First-principles data

In5SiGa2Te2Se6 (Cm, no. 8), middle pair | r2SCAN+D3(BJ) (remark: doubtful: the cell, or its vacuum, may be too small for this result) | E_int of the pair (< 0 for attraction): -0.296 eV
W4PS5Se2 (P3m1), close pair | GFN1-xTB (tight binding) | E_int of the pair (< 0 for attraction): -0.164 eV
Hg9Zn9P2S16 (Cm), close pair | CHGNet 0.3.0+D3(BJ) (machine-learned potential) | E_int of the pair (< 0 for attraction): 0.447 eV
InGa7As7Se (P1, no. 1), far pair | PBEsol | E_int of the pair (< 0 for attraction): 0.120 eV
Ga12SbTe8Se3 (P3, no. 143), far pair | PET-OMat-S (machine-learned potential) (remark: doubtful: it includes the strain energy of another functional's geometry) | E_int of the pair (< 0 for attraction): 0.057 eV
In7Sb7S7P2Te12 (P1), close pair | CHGNet 0.3.0+D3(BJ) (machine-learned potential) (remark: doubtful: the cells may differ in a second way, such as a distortion that only some of them made, so their differences needn't come from the stated change) | E_int of the pair (< 0 for attraction): 0.177 eV
Cd9TeSe8 (Cm, no. 8), close pair | SevenNet-l3i5 (machine-learned potential) | E_int of the pair (< 0 for attraction): 0.003 eV
Be8SbTe7 (Fmm2, no. 42), close pair | r2SCAN (remark: doubtful) | E_int of the pair (< 0 for attraction): -0.208 eV
In6Te7Se (R3m), far pair | SevenNet-0 (machine-learned potential) (remark: doubtful: it includes the strain energy of another functional's geometry) | E_int of the pair (< 0 for attraction): -0.026 eV
Hf2Sn6PS15 (Cm), close pair | SevenNet-l3i5+D3(BJ) (machine-learned potential) | E_int of the pair (< 0 for attraction): -0.272 eV
Sr8H8Br7Cl (P4mm), far pair | LDA (remark: doubtful: it includes the strain energy of another functional's geometry) | E_int of the pair (< 0 for attraction): -0.016 eV
Ta2Pt2S5ClSe2 (Cm, no. 8), close pair | SevenNet-l3i5 (machine-learned potential) (remark: doubtful: it includes the strain energy of another functional's geometry) | E_int of the pair (< 0 for attraction): -0.167 eV
Y2Sc4In2CN7 (Cm, no. 8), close pair | r2SCAN | E_int of the pair (< 0 for attraction): -0.495 eV
Si7P (R-3m, no. 166), far pair | PBE | E_int of the pair (< 0 for attraction): 0.040 eV
Sn9Se16Cl2 (C2/m, no. 12), middle pair | r2SCAN+D3(BJ) (remark: doubtful) | E_int of the pair (< 0 for attraction): 0.098 eV
Si6ON7 (Pm, no. 6), middle pair | PBE (remark: doubtful: it includes the strain energy of another functional's geometry) | E_int of the pair (< 0 for attraction): -1.562 eV
Cd2YZn5O8 (P1), far pair | PBE (remark: doubtful) | E_int of the pair (< 0 for attraction): 0.815 eV
GaAl6SiAs8 (Pmm2, no. 25), far pair | r2SCAN+rVV10 (remark: doubtful: it includes the strain energy of another functional's geometry) | E_int of the pair (< 0 for attraction): -0.181 eV
Mg8O7N (Fmmm, no. 69), close pair | MACE-MPA-0+D3(BJ) (machine-learned potential) | E_int of the pair (< 0 for attraction): 0.399 eV
Al6InGeP6As2 (P1, no. 1), far pair | PBE | E_int of the pair (< 0 for attraction): -0.082 eV
Mg2Cd4Zn4TeS9 (Cm), close pair | LDA (remark: doubtful: it includes the strain energy of another functional's geometry) | E_int of the pair (< 0 for attraction): -1.010 eV
Ag8Br2SI5 (P3m1, no. 156), far pair | PBEsol (remark: doubtful) | E_int of the pair (< 0 for attraction): -0.086 eV
Y4Sc2In2SN7 (Imm2, no. 44), far pair | r2SCAN (remark: doubtful) | E_int of the pair (< 0 for attraction): 0.094 eV
W9Ge6Si10Sb2 (C2/m, no. 12), far pair | rev-vdW-DF2 (remark: doubtful: it includes the strain energy of another functional's geometry) | E_int of the pair (< 0 for attraction): -0.206 eV
Sb2Se25 (C2, no. 5), middle pair | PBEsol | E_int of the pair (< 0 for attraction): -0.086 eV
Al2B12CN13 (P1, no. 1), middle pair | rVV10 (remark: doubtful: the reference from which the result counts may be unsound) | E_int of the pair (< 0 for attraction): -0.612 eV
Ga2B4GeP5 (P3m1, no. 156), far pair | r2SCAN+rVV10 (remark: doubtful: it includes the strain energy of another functional's geometry) | E_int of the pair (< 0 for attraction): -0.481 eV
Si8C7N (Fmm2), close pair | PET-OMat-S+D3(BJ) (machine-learned potential) | E_int of the pair (< 0 for attraction): 1.070 eV
ZnFe7 (Im-3m, no. 229), far pair | PET-OMat-S (machine-learned potential) | E_int of the pair (< 0 for attraction): -0.066 eV
Ga7FeSe8 (P3m1), close pair | optB88-vdW (remark: doubtful: it includes the strain energy of another functional's geometry) | E_int of the pair (< 0 for attraction): -0.140 eV
Ru7Au (C2/m, no. 12), close pair | GFN1-xTB (tight binding) | E_int of the pair (< 0 for attraction): 0.144 eV
In8O11N (P1, no. 1), middle pair | r2SCAN (remark: doubtful: the cells may differ in a second way, such as a distortion that only some of them made, so their differences needn't come from the stated change) | E_int of the pair (< 0 for attraction): 0.200 eV